MoH2Cp adsorbed on Si-terminated Mo3Si(110) / optB88-vdW//rev-vdW-DF2 (remark: the same calculation in rev-vdW-DF2 missed its lab check) / formation energy with Mo(s), CH₄(g) and H₂(g) as reference states: 4.04 eV
reaction W((CH3)3CN)2(N(CH3)2)2* + H* → W((CH3)3CN)2(N(CH3)2)* + HN(CH3)2* on W(110) / harmonic transition-state theory on r²SCAN+rVV10//rev-vdW-DF2 (remark: the same calculation in rev-vdW-DF2 missed its lab check on barriers) / log10 of the forward rate coefficient in s⁻¹ per surface site at 200 °C, for unit coverages of the reactants: -2.5 / log10 of the forward rate coefficient in s⁻¹ per surface site at 300 °C, for unit coverages of the reactants: 0.4 / log10 of the forward rate coefficient in s⁻¹ per surface site at 400 °C, for unit coverages of the reactants: 2.5 / lg(k_rev/s⁻¹) at 300 °C, site-normalised, unit coverages: -1.9
the aqueous cleavage of the Al-O bond of Al(OH)2(H2O)-OSi(OH)3 (a cluster model of a silicate of Al) by acetic acid, 3 further explicit waters, etchant at 1 mol/L, a path on which the metal first binds the new group / ωB97M-V/SMD//B3LYP-D4 (remark: this method missed its lab check; the change with temperature is unreliable; the metal has fewer neighbors than in many solids, so may react far more easily than its film; the metal may hold too few waters; ωB97M-V's barriers on metals are below measured ones; forms with a further bridge, which can be much lower, were left out) / Gibbs energy of activation at 80 °C taken as the largest increase from the reactants or any preceding minimum on or off the reaction path: 44.3 kJ/mol / decadic logarithm of the Eyring–Polanyi rate per bond in s⁻¹ at 80 °C with etchant at 1 mol dm⁻³: 6.3
SiO₂ on the (0001) and (000-1) surfaces of 4H-SiC, Si atom (bonded to 3 C at 1.88 to 1.89 Å and 1 Si at 2.15 Å; bonded to the added Si; 5.7 Å into the 4H-SiC from the interface at the Si face (0001) of 4H-SiC) at Si on C's site (charge 0; 6.4 Å into the 4H-SiC from the interface at the Si face (0001) of 4H-SiC) in a stack / HSE06 ΔSCF (remark: atoms' shifts narrowly missed their lab check; one small model of the interface; the frozen core made Si's shifts 12% too large in test molecules) / defect-induced shift in the Si 2p binding energy of the same atom: -0.74 eV